We ran r2SCAN+rVV10//rev-vdW-DF2 on N2H4(ad) on an Ir(211) slab preloaded with 1.6 acac ligands per nm² (1.82 nm² cell, acac: acetylacetonate) (remark: the same calculation in rev-vdW-DF2 missed its lab check on clean surfaces; the layer rearranges into a higher form than its reference, and a lower one may exist; the layer has a lower arrangement that the search missed; the search may have missed a lower arrangement of the layer) and found that its binding energy to the surface (negative if bound) is -2.30 eV. When N2H4* on dmbd-precovered Ru(10-15) (1.2 dmbd/nm²) (1.69 nm² cell, dmbd: 2,3-dimethylbutadiene) is calculated with rev-vdW-DF2 (remark: this method missed its lab check on clean surfaces), the binding energy to the surface (negative if bound) is -1.87 eV. When the CpHf(NMe2)3 + clean Al(111) adsorption system (intact molecule, surface coverage 0.91 nm^-2) is calculated with vdW-DF2 (remark: the same calculation in r2SCAN+rVV10 missed its lab check), the ΔE_ads (negative means binding) is -0.58 eV. When SiH3N(CH3)2 on Si-terminated tetragonal WSi2(112) with 6.4 preadsorbed Br atoms per nm² (simulation cell of 1.24 nm² in the surface plane) is calculated with rev-vdW-DF2 (remark: this method missed its lab check on clean surfaces; the surface itself rearranges; the layer has a lower arrangement that the search missed), the binding energy to the surface (negative if bound) is -0.42 eV.